Calculated properties

[PBEsol on rescaled r2SCAN geometries] Pd2Si (P-62m), free-standing 0.96 nm diameter [0001] nanowire, 18 atoms per repeat, as Pd12Si6, 300 K, current along the wire (remark: not checked against measurements): ballistic conductance G_b = 6.69 G₀, area-normalized ballistic conductance = 0.722 ×10¹⁵ S/m², ballistic conductance per unit area normalised by its bulk value = 1.51, σ/σ_bulk in the constant relaxation time approximation with τ = τ_bulk = 1.25
[RPBE on rescaled r2SCAN geometries] Rh (Fm-3m), free-standing 0.44 nm diameter [110] nanowire, 3 atoms per repeat, 300 K, current along the wire (remark: not checked against measurements; the relaxation wasn't fully converged): ballistic conductance G_b = 4.12 G₀, area-normalized ballistic conductance = 2.03 ×10¹⁵ S/m², ballistic conductance per unit area normalised by its bulk value = 0.896, σ/σ_bulk in the constant relaxation time approximation with τ = τ_bulk = 0.763, majority-spin fraction of the ballistic conductance = 61 %
[PBEsol on rescaled r2SCAN geometries] Mo (Im-3m), free-standing 0.79 nm diameter [110] nanowire, 14 atoms per repeat, 300 K, current along the wire (remark: not checked against measurements): G_ball (ΔE_F = -0.2 eV) = 6.88 G₀, G_ball (ΔE_F = -0.1 eV) = 7.82 G₀, G_ball (ΔE_F = +0.1 eV) = 7.66 G₀, G_ball (ΔE_F = +0.2 eV) = 6.31 G₀
[PBEsol on rescaled r2SCAN geometries] TiN (titanium(III) nitride) (Fm-3m, #225), unsupported Ø 0.48 nm nanowire with [100] axial orientation, made, periodic Ti4N4 cell of 8 atoms, current parallel to the wire, at 300 K (remark: not checked against measurements): G_ball (ΔE_F = -0.2 eV) = 3.00 G₀, G_ball (ΔE_F = -0.1 eV) = 3.00 G₀, G_ball (ΔE_F = +0.1 eV) = 3.01 G₀, G_ball (ΔE_F = +0.2 eV) = 3.47 G₀
[PBEsol + non-self-consistent spin-orbit coupling on rescaled r2SCAN geometries] AlPt (P213, #198), unsupported Ø 0.75 nm nanowire with [111] axial orientation, made, periodic Al13Pt13 cell of 26 atoms, current parallel to the wire, at 300 K (remark: not checked against measurements; partly reconstructed from the ideal cut; very sensitive to the Fermi level): G_ball (ΔE_F = -0.2 eV) = 1.52 G₀, G_ball (ΔE_F = -0.1 eV) = 0.638 G₀, G_ball (ΔE_F = +0.1 eV) = 1.82 G₀, G_ball (ΔE_F = +0.2 eV) = 1.81 G₀
[DFT (r2SCAN)] RhAl (Pm-3m), free-standing 1.83 nm diameter [110] nanowire, 84 atoms per repeat, as Al42Rh42, 300 K, current along the wire (remark: not checked against measurements; the k-mesh may miscount a channel): G_ball (ΔE_F = -0.2 eV) = 9.34 G₀, G_ball (ΔE_F = -0.1 eV) = 8.91 G₀, G_ball (ΔE_F = +0.1 eV) = 11.8 G₀, G_ball (ΔE_F = +0.2 eV) = 12.0 G₀
[PBEsol on rescaled r2SCAN geometries] WSi2 (I4/mmm), free-standing 0.57 nm diameter [100] nanowire, 6 atoms per repeat, as W2Si4, 300 K, current along the wire (remark: not checked against measurements; partly reconstructed from the ideal cut; very sensitive to the Fermi level): ballistic conductance G_b = 1.47 G₀, area-normalized ballistic conductance = 0.457 ×10¹⁵ S/m², ballistic conductance per unit area normalised by its bulk value = 3.36, σ/σ_bulk in the constant relaxation time approximation with τ = τ_bulk = 1.96
[PBEsol + non-self-consistent spin-orbit coupling on rescaled r2SCAN geometries] RhSi (rhodium monosilicide) (Pnma, #62), unsupported Ø 0.58 nm nanowire with [010] axial orientation, made, periodic Rh3Si3 cell of 6 atoms, current parallel to the wire, at 300 K (remark: not checked against measurements): G_ball (ΔE_F = -0.2 eV) = 2.02 G₀, G_ball (ΔE_F = -0.1 eV) = 2.00 G₀, G_ball (ΔE_F = +0.1 eV) = 1.74 G₀, G_ball (ΔE_F = +0.2 eV) = 2.48 G₀
[r2SCAN on rescaled PBEsol geometries] Co (cobalt metal) (P63/mmc, #194), unsupported Ø 1.05 nm nanowire with [0001] axial orientation, made, temperature 300 K, axial current flow, 33 atoms in the 1D unit cell (remark: not checked against measurements; a lower magnetic state may have been missed; the k-mesh may miscount a channel): ballistic conductance G_b = 9.71 G₀, area-normalized ballistic conductance = 0.858 ×10¹⁵ S/m², ballistic conductance per unit area normalised by its bulk value = 0.628, σ/σ_bulk in the constant relaxation time approximation with τ = τ_bulk = 0.652, majority-spin fraction of the ballistic conductance = 52 %
[RPBE on rescaled r2SCAN geometries] Os (osmium) (P63/mmc, #194), unsupported Ø 0.95 nm nanowire with [10-10] axial orientation, made, temperature 300 K, axial current flow, 24 atoms in the 1D unit cell (remark: not checked against measurements; functionals differ widely on its moments): ballistic conductance G_b = 5.95 G₀, area-normalized ballistic conductance = 0.638 ×10¹⁵ S/m², ballistic conductance per unit area normalised by its bulk value = 0.571, σ/σ_bulk in the constant relaxation time approximation with τ = τ_bulk = 0.191, majority-spin fraction of the ballistic conductance = 50 %
[DFT (r2SCAN)] RuSi (ruthenium monosilicide) (Pm-3m, #221), unsupported Ø 0.93 nm nanowire with [100] axial orientation, made, periodic Ru8Si8 cell of 16 atoms, current parallel to the wire, at 300 K (remark: not checked against measurements; magnetic here, unlike the bulk, perhaps spuriously; functionals differ widely on its moments; its moments gain little, and may vanish with more k-points): G_ball (ΔE_F = -0.2 eV) = 8.26 G₀, G_ball (ΔE_F = -0.1 eV) = 8.42 G₀, G_ball (ΔE_F = +0.1 eV) = 5.94 G₀, G_ball (ΔE_F = +0.2 eV) = 5.97 G₀
[DFT (r2SCAN)] IrSi (iridium monosilicide) (Pnma, #62), unsupported Ø 0.74 nm nanowire with [010] axial orientation, made, periodic Ir5Si5 cell of 10 atoms, current parallel to the wire, at 300 K (remark: not checked against measurements; magnetic here, unlike the bulk, perhaps spuriously; functionals differ widely on its moments; its moments gain little, and may vanish with more k-points): G_ball (ΔE_F = -0.2 eV) = 2.25 G₀, G_ball (ΔE_F = -0.1 eV) = 2.91 G₀, G_ball (ΔE_F = +0.1 eV) = 4.44 G₀, G_ball (ΔE_F = +0.2 eV) = 4.37 G₀